{"formula": "Ag3RhSc4", "sg": "P4/mmm, No. 123", "xc": "GGA-PBEsol", "bulk modulus [GPa]": 103}
{"formula": "Ge2HfNi4Si2Zr2", "sg": "Immm, No. 71", "xc": "GGA-PBEsol", "bulk modulus [GPa]": 178}
{"formula": "Fe2PtCoNi4", "sg": "P4/mmm", "xc": "GGA-PBEsol", "bulk modulus [GPa]": 225}
{"formula": "ordered Cs2KSb0.5P0.5", "sg": "P-6m2, No. 187", "xc": "GGA-PBEsol", "bulk modulus [GPa]": 12}
{"formula": "ordered Cd0.25Hg0.5Zn0.25Te", "sg": "I-4, No. 82", "xc": "Stillinger-Weber (force field)", "bulk modulus [GPa]": 45}
{"formula": "CrNi9Rh2", "sg": "P4/mmm, No. 123", "xc": "LDA", "remark": "doubtful", "bulk modulus [GPa]": 267}
{"formula": "CuRh8", "sg": "I4/mmm, No. 139", "xc": "GGA-PBEsol", "bulk modulus [GPa]": 276}
{"formula": "IrLiO6Si2", "sg": "R3, No. 146", "xc": "HSE", "bulk modulus [GPa]": 232}